HLE16 predicts that RuAsTe(001) surface in No. 14 (8.8 Å thick film) has a work function Φ of 5.60 eV. r²SCAN gives Ga2In2Ca(100) surface in No. 139 (4.6 Å thick film) a work function Φ of 4.15 eV. GGA-PBEsol gives the (100) surface of Pt8Ge in I4/mmm (8.3 Å film) a work function Φ of 5.19 eV. r²SCAN predicts that ZnPd4Sc5(110) surface in No. 123 (4.6 Å thick film) has a work function Φ of 3.49 eV. BEEF-vdW predicts that the (010) surface of Y2PdGa2 in C2/m (8.6 Å film) has a work function Φ of 3.71 eV. BEEF-vdW predicts that SnPd7P2(110) surface in No. 69 (7.9 Å thick film) has a work function Φ of 4.87 eV. GGA-PBEsol gives CuCo4(110) surface in No. 87 (11.7 Å thick film) a work function Φ of 4.45 eV. r²SCAN predicts that IrPTe(001) surface in No. 14 (6.0 Å thick film) has a work function Φ of 4.78 eV.